DFT results

Q: What does RPBE//rev-vdW-DF2 give for the dissociation of adsorbed CF4 into adsorbed CF3 and F on Cu(111) (remark: not checked against measurements)?
A: The reaction energy (each species adsorbed separately) is 0.73 eV.